First-principles data

HSE06 run on Cr3N2 (R-3c) finished: density of states within about 0.2 eV of the Fermi level = 0.548 states/eV per atom
PBEsol run on CrMnIrSi (110) surface (F-43m), 8.2 Å film (remark: doubtful) finished: density of states within about 0.2 eV of the Fermi level = 0.617 states/eV per atom, spin polarisation near the Fermi level = 38.92 %, largest spin moment on one atom = 3.312 μB